| Compound | Case | Functional | Remark | Zr 3d XPS shift relative to the mean line of pristine orthorhombic Hf0.5Zr0.5O2 [eV] | Initial-state ΔEB of Zr 3d relative to the mean line in orthorhombic Hf0.5Zr0.5O2 without the defect [eV] | Screening part of the Zr 3d XPS chemical shift, measured from the mean line position within the orthorhombic Hf0.5Zr0.5O2 with the defect absent [eV] |
|---|---|---|---|---|---|---|
| o-Hf0.5Zr0.5O2(100) on a-SiO2 | Zr atom (bonded to 6 O at 1.97 to 2.23 Å; 2.4 Å from the defect's centre; 3.8 Å into the orthorhombic Hf0.5Zr0.5O2 from the interface) at an O vacancy (charge +2; 5.9 Å into the orthorhombic Hf0.5Zr0.5O2 from the interface) in a stack | PBEsol ΔSCF on HSE06 geometries | atoms' shifts narrowly missed their lab check; one small model of the interface; the alloy is an ordered stand-in | 0.23 | 0.20 | 0.03 |